| formula | case | theory | d$_{min}$(Se_ads-Cu_surf) [Å] | largest change in d(Se–C) from the free to the adsorbed molecule [Å] |
|---|---|---|---|---|
| SeEt2 adsorbed on bare Cu(111) | molecularly adsorbed at 1.14 per nm² | r2SCAN+rVV10 | 2.44 | 0.022 |